Calculations on an atomically thin sheet of Mo2SSe2Te with DFT (PBEsol) (remark: doubtful) yield a conduction band minimum below the vacuum level of 3.5 eV.

With HSE06 hybrid DFT, we obtain for Ti4WGe3 [No. 15] a density of states N(E) averaged over approximately EF ± 0.4 eV of 0.433 states/eV per atom.